Computed values

Calculations on Al2GaS3 (C2/m) with HSE06+D3(BJ) yield a theoretical energy gap of 2.5 eV.

Calculations on HfZr2Cu (P4/mmm) with HSE12s yield a density of electronic states g(E) within roughly 0.4 eV on either side of the Fermi level of 0.743 states/eV per atom.

Calculations on La2PAs(11-20) surface (R-3m) (4.3 Å thick film) with HSEsol yield a theoretical energy gap of 1.5 eV.

With r²SCAN+D3(BJ), we obtain for chlorine on the selenium site (Cl_{Se}) in HfTaS2Se2 (P-3m1) (substitution level 1/8) a lattice parameter a of 3.570 Å, a unit-cell parameter c of 12.18 Å, an average distance from the dopant site to its 3 nearest neighbors of 2.713 Å and a ΔV_atom/V_atom of 1.010 %.

With LDA, we obtain for FeB-type ZrSi(110) surface (9.9 Å thick film) (remark: doubtful: it includes the strain energy of another functional's geometry) an E_surf of 2.1 J/m^2.

With r2SCAN, we obtain for the (001) surface of Ni6Cu5Al (Immm) (5.3 Å film) an E_surf of 2.2 J/m^2.

With PBEsol, we obtain for YGaSe2 (R-3m) a compression modulus of 43 GPa.

Calculations on silver on the copper site (Ag_{Cu}) in chalcopyrite CuGaTe2 (25% Ag substitution) with sX-LDA yield a theoretical largest spacing between adjacent energy levels near the Fermi level of 1.312 eV and a theoretical occupied-unoccupied gap of 1.312 eV. Measurements on undoped CuGaTe2 (chalcopyrite, I-42d) find a band gap of 1.24 eV (direct).